crystal & space group & system & functional & WF [eV] \\
\hline
ZnInGeAs$_{3}$ & No. 8 & (100) slab, terminated by Zn over As & r2SCAN+rVV10 & 5.36 \\
Ag$_{3}$SiSe$_{4}$ & No. 121 & (110) slab, terminated by Se over 2 Ag & r2SCAN+rVV10 & 5.84 \\